Computed values

PbY2Te4 (Pnma, orthorhombic) / r2SCAN+rVV10 / formation energy -1.30 eV/atom
ThCu2Si2 (I4/mmm) / r2SCAN meta-GGA / bulk modulus 138 GPa